When Ca8 O16 Zn2 Zr3 (C2/m) is calculated with r2SCAN meta-GGA, the volumetric mass density is 4.10 g/cc, the energy relative to the most stable decomposition products is 159 meV per atom and the E_coh is 5.87 eV/atom.
We ran r2SCAN meta-GGA on Ca2Ag5 (Ibam) and found that its volumetric mass density is 6.77 g/cc, its energy relative to the most stable decomposition products is 44 meV per atom, its E_coh is 2.86 eV/atom and its DOS at the Fermi level is 0.38 per eV per atom.